Q: What does SevenNet-l3i5+D3(BJ) (machine-learned potential) give for Ba4Hf2ZrPbO12 [I4/mmm, tetragonal] (remark: doubtful: the cell and its end members may not have kept one structure)?
A: The ΔE_mix vs. P4/mmm Ba2HfPbO6 and P4/mmm Ba2HfZrO6 is -4.775 meV per atom.